First-principles data

formula; symmetry; case; functional; remark; substitution energy E_sub [eV]
β-Mn-type Mo3Al2C; -; cadmium substitutional on aluminum, on 1 of 8 sublattice sites; DFT (PBEsol); -; 0.93
intermetallic Ti4IrAu; P4/mmm, no. 123; copper substitutional on iridium, on 1 of 4 sublattice sites; r2SCAN meta-GGA; -; 1.86
LaZn3In; C2/m; Cd substituting for Zn (4-fold site), 1 in 18; PET-OMAD-S (machine-learned potential); -; 0.03
intermetallic MnGa4; R-3m, no. 166; hafnium substitutional on manganese, on 1 of 6 sublattice sites; r2SCAN meta-GGA; doubtful: it includes the strain energy of another functional's geometry; 1.33
hafnium silicide Hf2Si; I4/mcm, no. 140; rhodium substitutional on silicon, on 1 of 8 sublattice sites; r2SCAN meta-GGA; -; 1.27
TiNbCN; I4_1md, no. 109; antimony substitutional on niobium, on 1 of 8 sublattice sites; r2SCAN meta-GGA; -; 6.48
strontium yttrium selenide Sr4YSe5; I4/m, no. 87; zirconium substitutional on strontium, on 1 of 16 sublattice sites; DFT (PBEsol); -; 2.41
titanium tantalum aluminum carbide TiTa5Al2C4; P3m1, no. 156; hafnium substitutional on titanium, on 1 of 4 sublattice sites; r2SCAN meta-GGA; -; 0.22